Crystal & Case & Method & Remark & Nuclear quadrupole coupling constant C_Q of ¹⁷O [MHz] \\
\hline
amorphous InGaZnO4 of low density (5.24 g/cm³) & O atom (bonded to 1 Ga and 2 Zn; to 1 In, 1 Ga and 1 Zn without the defect; 2.87 Å from the defect) at interstitial H (charge -1; as a hydroxyl; nearest metals Zn at 2.4 Å, Ga at 2.6 Å, In at 2.6 Å, In at 2.7 Å and Ga at 2.9 Å) & HSE06 on r2SCAN geometries & such values missed their lab check; a learned potential made the glass; metals trap two of the electrons, and in HSE06 such forms are almost never as stable as charge +1; the sign means little, as η is near 1 & -4.00 \\